{"compound": "otherwise H-covered diamond(111)", "system": "reaction H2O(g) → OH* + H* (dissociative adsorption) at two neighbouring top atoms (bare C and bare C), 0.88 nm² cell", "method": "transition-state theory on RPBE//r2SCAN+rVV10", "remark": "r2SCAN+rVV10 missed its lab check on barriers; a spin crossing wasn't calculated; a structure isn't fully relaxed; its electronic state is in doubt", "lg(r/s⁻¹) per free surface site, gas → TS, 1 Torr, 700 °C": 1.8, "lg(r/s⁻¹) per free surface site, gas → TS, 1 Torr, 900 °C": 2.1, "lg(r/s⁻¹) per free surface site, gas → TS, 1 Torr, 1100 °C": 2.4}
{"compound": "otherwise H-terminated Si(001)-(2×1)", "system": "reaction Sb(CH3)3(g) → Sb(CH3)2* + CH3* (dissociative adsorption) at the two atoms of one dimer (bare Si and bare Si), cell area 2.36 nm²", "method": "transition-state theory on HSE06-D3(BJ)//r2SCAN+rVV10", "remark": "r2SCAN+rVV10 missed its lab check on barriers", "log_10 r for barrier crossing from the gas phase (r in s⁻¹ per unoccupied site, p = 1 Torr, T = 600 °C)": 2.3, "log_10 r for barrier crossing from the gas phase (r in s⁻¹ per unoccupied site, p = 1 Torr, T = 800 °C)": 2.2, "log_10 r for barrier crossing from the gas phase (r in s⁻¹ per unoccupied site, p = 1 Torr, T = 1000 °C)": 2.2, "log10 of the rate constant (s⁻¹) for reaction from the adsorbed state at 400 °C": 1.4, "log10 of the rate constant (s⁻¹) for reaction from the adsorbed state at 600 °C": 4.0, "log10 of the rate constant (s⁻¹) for reaction from the adsorbed state at 800 °C": 5.6}
{"compound": "α-cristobalite SiO2(101) with 4.9 single silanols per nm²", "system": "etch step (*CH2)SiF(CH3)2 + HF(g) → *CH3 + SiF2(CH3)2(g) (HF breaking the last Si-C back bond), 1.63 nm² cell", "method": "transition-state theory on HSE06-D3(BJ)//r2SCAN+rVV10", "remark": "r2SCAN+rVV10 missed its lab check on barriers", "common logarithm of the rate in s⁻¹ per empty site for crossing the barrier from the gas at 1 Torr and 25 °C": -18.7, "common logarithm of the rate in s⁻¹ per empty site for crossing the barrier from the gas at 1 Torr and 250 °C": -9.5, "common logarithm of the rate in s⁻¹ per empty site for crossing the barrier from the gas at 1 Torr and 600 °C": -4.5, "log10 of the rate constant in s⁻¹ for reaction from the adsorbed state at 25 °C": -13.5, "log10 of the rate constant in s⁻¹ for reaction from the adsorbed state at 250 °C": -2.3, "log10 of the rate constant in s⁻¹ for reaction from the adsorbed state at 600 °C": 3.6}
{"compound": "H/Ge(111) at a coverage of one H on every top-layer Ge atom", "system": "etch step (*Ge)SiHCl2 + HCl(g) → *GeH + SiHCl3(g) (HCl breaking the last Si-Ge back bond), cell area 1.25 nm²", "method": "transition-state theory on r2SCAN+rVV10", "remark": "this method missed its lab check on barriers", "common logarithm of the rate in s⁻¹ per empty site for crossing the barrier from the gas at 1 Torr and 25 °C": -18.5, "common logarithm of the rate in s⁻¹ per empty site for crossing the barrier from the gas at 1 Torr and 250 °C": -9.4, "common logarithm of the rate in s⁻¹ per empty site for crossing the barrier from the gas at 1 Torr and 600 °C": -4.4, "log10 of the rate constant in s⁻¹ for reaction from the adsorbed state at 25 °C": -13.2, "log10 of the rate constant in s⁻¹ for reaction from the adsorbed state at 250 °C": -2.9}
{"compound": "β-phase Si₃N₄(0001) with 6.0 Si-H and 6.0 NH per square nanometre", "system": "etch step (*N)2(*NH)SiH + H2O(g) → (*N)2(*NH)Si(OH) + H2(g) (H2O replacing H), cell area 1.50 nm²", "method": "transition-state theory on HSE06-D3(BJ)//r2SCAN+rVV10 with a CCSD(T) cluster correction", "remark": "r2SCAN+rVV10 missed its lab check on barriers", "common logarithm of the rate in s⁻¹ per empty site for crossing the barrier from the gas at 1 Torr and 25 °C": -23.8, "common logarithm of the rate in s⁻¹ per empty site for crossing the barrier from the gas at 1 Torr and 250 °C": -13.0, "common logarithm of the rate in s⁻¹ per empty site for crossing the barrier from the gas at 1 Torr and 600 °C": -7.2, "log10 of the rate constant in s⁻¹ for reaction from the adsorbed state at 25 °C": -18.7, "log10 of the rate constant in s⁻¹ for reaction from the adsorbed state at 250 °C": -5.9, "log10 of the rate constant in s⁻¹ for reaction from the adsorbed state at 600 °C": 0.9}